Calculated properties

[PBEsol] C₃Zr₄ [Cmmm]: calculated band-gap energy = 0.00 eV
[r2SCAN] V3Mo3Si2 [R32], Al substituting for Si, 1 in 8: lattice constant a = 6.769 Å, cell length c = 8.287 Å, average of the 12 shortest interatomic distances from the doping site = 2.697 Å, change in cell volume per atom = 0.662 %